Cu2SSe (P-6m2); DFT-PBE; near-Fermi-level density of states (DOS, window half-width ≈ 0.4 eV): 0.358 states/eV per atom
tantalum vanadium oxide (TaVO<sub>5</sub>) (P2/m, monoclinic), lattice fixed to that of TaNbO<sub>5</sub>; DFT-PBEsol; calculated E<sub>g</sub>^dir: 1.331 eV